DFT results

| Compound | Symmetry | System | Functional | Remark | Result | expt. |
|---|---|---|---|---|---|---|
| Bi4O4Se3 | Amm2 | - | HSE | - | ΔHf -0.77 eV atom⁻¹ | - |
| Rb2SbBr5 | Pnma | neutral Br monovacancy, Br-rich limit | r2SCAN+rVV10 | - | formation enthalpy 2.04 eV | - |
| ordered Hg0.5Cd0.5Se | P-4m2 | - | r2SCAN+rVV10 | - | elastic shear modulus 13 GPa; elastic modulus (E) 37 GPa | - |
| YSb3Te6 | P21/m | - | HSE | - | calculated smallest direct band-gap energy Eg,dir 0.80 eV; bandgap calculated with spin–orbit coupling (SOC) 0.51 eV | - |
| (10-10)-oriented λ-Fe2W surface | - | - | r²SCAN | - | work function φ 4.51 eV | - |
| Ga7Ag16B8AsS32 | I-4 | - | r2SCANh | - | calculated band gap 2.06 eV | - |
| Sc2Mg | Cmcm | - | r²SCAN | - | atomic volume 24.0 Å3/atom | - |
| Hf3Si2 | P4/mbm | (310) surface | r²SCAN | - | specific surface energy 2.29 J/m² | - |
| Ba(ClO3)2·H2O | C2/c | - | r2SCAN+rVV10 | - | mass per unit volume 3.34 g cm⁻³; E_compound − E_competing phases 83 meV per atom; energy of cohesion 3.44 eV atom⁻¹ | density = 3.18 g/cm³ (monoclinic) |
| CuSbAs2 | I-42d | - | r²SCAN | - | bulk elastic modulus 67 GPa | - |
| Ta3O2 | Aem2 | - | r²SCAN | - | atomic volume 14.2 Å3/atom | - |
| cubic spinel zinc indate | - | - | PBEsol with ACBN0's U's | - | average ACBN0 Hubbard U on the p orbitals of the most electronegative anion 7.5 eV | - |
| ordered Hf0.75Ti0.25N | R-3m | isolated Sb impurity | r²SCAN | - | Sb solution energy E_sol 5.51 eV; heat of solution of antimony at its solubility limit 5.51 eV; Sb solute misfit volume ΔV 6.4 Å3 | - |
| Ca2Ru2O7 | Fd-3m | - | r2SCAN, by a search for non-collinear orders | - | net magnetisation with non-collinear spins allowed 0.00 μB per formula unit | - |
| (101)-oriented CoMnB surface | Fmmm | - | r²SCAN | - | work function φ 4.15 eV | - |
| Pb2TeCl2 | P-3m1 | - | HSE | - | calculated smallest direct band-gap energy Eg,dir 1.99 eV | - |
| (010)-oriented In4CdSb4Se surface | Imm2 | - | r2SCAN+rVV10 | - | semilocal ionization energy 4.72 eV; χ (semilocal DFT) 4.42 eV | - |
| mercury indium sulfide (HgIn2S4) | Fd-3m | neutral In monovacancy | r²SCAN | - | total magnetic moment change ΔM upon vacancy formation 0.00 Bohr magnetons | - |
| (110)-oriented chalcopyrite silver gallium telluride surface | - | - | RPBE | on (110), C next to Ga, O to Ga and Te | RPBE transition-state energy for CO2 dissociation 2.57 eV | - |
| Pb4PdLi | I4/mcm | - | r2SCAN+rVV10 | - | elastic shear modulus 16 GPa; elastic modulus (E) 44 GPa | - |
| (310)-oriented SnY3C surface | Pm-3m | - | r²SCAN | - | work function φ 2.91 eV | - |
| CdCu2SiSe4 | I-42m | - | HSE | - | calculated smallest direct band-gap energy Eg,dir 1.55 eV; bandgap calculated with spin–orbit coupling (SOC) 1.47 eV | - |
| Ti36Si18C18Cl | Amm2 | NM calculation | r²SCAN | - | ΔHf -0.83 eV atom⁻¹ | - |
| SnIrHo | P-62m | - | r²SCAN | - | bulk elastic modulus 133 GPa | - |